First-principles data

formula  symmetry  system  observed  theory  result
Sr2C3 (strontium carbide)  No. 12  (001) surface plane  -  r2SCAN+rVV10  surface energy σ 0.85 J m⁻²
Cu2O (copper oxide)  No. 227  -  Cu2O (Pn-3m): cohesive energy = 1094.4 kJ/mol (standard enthalpy of atomisation at 298 K); Cu2O (phase not stated): density = 6 g/cm³ (cubic crystals)  r2SCAN  volumetric mass density 3.24 g/cm^3; energy relative to the most stable decomposition products 241 meV/atom; cohesive energy 3.82 eV per atom